First-principles data

Crystal & System & Method & Remark & O K-edge absorption onset shift relative to the same atom without the defect [eV] & Centre-of-gravity shift of the O K-edge absorption spectrum with respect to the same atom in the defect-free cell [eV] \\
\hline
amorphous Ga-Zn mixed oxide with a molar Ga-to-Zn ratio of 1:5 & O atom (neighbours Ga at 1.80 Å (which has 3 O), Ga at 1.86 Å (4 O), Zn at 1.99 Å (4 O); 2.76 Å from the defect) at an O vacancy (charge +2; the missing O was bonded to 2 Ga and 1 Zn; nearest metals Ga at 2.1 Å, Zn at 2.6 Å, Zn at 3.0 Å, Ga at 3.3 Å and Zn at 3.4 Å) & r2SCAN with half a core hole & such values missed their lab check; a learned potential made the glass & -0.54 & -0.14 \\
amorphous InGaZnO4 generated with a cooling rate of 3 K/ps & O atom (neighbours Ga at 1.96 Å (which has 4 O), In at 2.09 Å (5 O), In at 2.17 Å (5 O), Zn at 2.25 Å (5 O); 1.8 Å from the defect) at an O vacancy (charge +2; the missing O was bonded to 2 In and 1 Ga; nearest metals In at 2.0 Å, Ga at 2.1 Å, Ga at 2.5 Å, In at 2.7 Å and Ga at 3.3 Å) & r2SCAN with half a core hole & such values missed their lab check; a learned potential made the glass & 0.45 & -0.49 \\